Calculated properties

rSCAN gives Pd₂ZrMg in Fm-3m, cubic a heat of formation of -0.72 eV/atom. GAM predicts that SrLiSb in P4/nmm, tetragonal has a calculated direct band gap of 0.491 eV. GGA-PBEsol predicts that In₄BAs₅ in R3m, rhombohedral (on the lattice of In4BSb5) (remark: without LO-TO splitting) has a top zone-centre optical mode of 518 cm^-1. GGA-PBEsol gives AuCa₂P in Fm-3m, cubic a G_Hill of 35.31 GPa, an E_Hill of 88.75 GPa, an elastic stiffness coefficient c11 of 131.7 GPa, an elastic stiffness coefficient c12 of 25.33 GPa and an elastic stiffness coefficient c44 of 26.69 GPa.